Formula, Space group, Method, Result
Cu₂Bi₅Rb₃S₁₀, Pnnm, r2SCAN+rVV10, Vzz at the Cu nucleus 6.50 ×10²¹ V/m²; quadrupole asymmetry parameter for copper 0.10; magnitude of the Cu quadrupole coupling constant 34.6 MHz; highest NQR transition frequency for Cu 17.3 MHz
TaLaGe₃, P6₃/mmc, r2SCAN, L* (CIELAB colour) 77; CIELAB red-green coordinate a* 1; CIE 1976 b* coordinate 1; C* (CIELAB color) 1
VInF₆, P3̄1c, r2SCAN+U, mean local plus induced spin moment per V atom 2 μ_B
HgNaPO₄, Cmcm, r2SCAN, average Bader volume of Na 8.1 Å^3; average Bader volume of Hg 19.2 Å^3; average Bader volume of P 2.8 Å^3; average Bader volume of O 14.7 Å^3